{"formula": "SiOₓ glass (x = 1.5, simulated as Si44O66)", "case": "one HF molecule", "xc": "PBE0-D3(BJ) on r2SCAN+rVV10 geometries", "remark": "not checked against measurements; the glass is a bond-switching model", "E(host + gas) − E(host) − E(free gas) at the most stable site (median of 5 cells) [eV]": -0.48}
{"formula": "vitreous ZrSiO4", "case": "one N2 molecule", "xc": "PBE0-D3(BJ) on r2SCAN+rVV10 geometries", "remark": "not checked against measurements; a learned potential made the glass", "E(host + gas) − E(host) − E(free gas) at the most stable site (median of 5 cells) [eV]": 0.20}